Computed values

| Formula | System | Theory | Remark | Al 2p3/2 CLS relative to the substrate component [eV] |
|---|---|---|---|---|
| amorphous Al2O3 with 7.2 F per nm² | surface Al atom (bonded to F and 3 O; 1.6 Å below the adsorbate-free surface's top heavy atom) beside intact adsorbed HCl, coverage 0.90 per nm² | HSE06 ΔSCF on r²SCAN+rVV10 geometries | its lab check passed, but had no case like this; one small patch, and a learned potential made the glass; the surface is metastable, as it has a lower form; a bond of the surface opens | -0.15 |